DFT results

VInTe4 in P-6m2, no. 187 by r²SCAN → density of states within about 0.2 eV of the Fermi level 0.607 states/eV per atom, spin polarisation near the Fermi level 13.34 %, largest spin moment on one atom 1.884 μB
NbTiN2 in P-6m2, no. 187, at a pressure of 2 GPa by PBEsol → density of states within about 0.2 eV of the Fermi level 0.448 states/eV per atom, mean Fermi velocity 3.787 10⁵ m/s